| crystal | symmetry | method | mean atomic volume [A^3/atom] |
|---|---|---|---|
| In4AlP4Sb | P1 | HISS | 25.7 |
| GaIn2Ag3Pd3Pt3 | Cmm2 | MS-B86bl | 16.2 |